| Formula | Space group | Case | Functional | Result |
|---|---|---|---|---|
| Tm<sub>2</sub>BaS<sub>4</sub> | Pnma | - | r2SCAN+rVV10 and r2SCAN | mean longitudinal polar phonon 37 meV |
| Al<sub>2</sub>Ca<sub>5</sub>Si<sub>2</sub>N<sub>8</sub> | Pbcn | at a temperature of 600 K | r²SCAN | frequency below which heat is carried in 100 nm grains (50%) 85 cm-1; frequency below which heat is carried in 100 nm grains (90%) 433 cm-1 |